Calculated properties

- Be4TeO7 (space group F-43m, No. 216): PBE calculated band gap 1.29 eV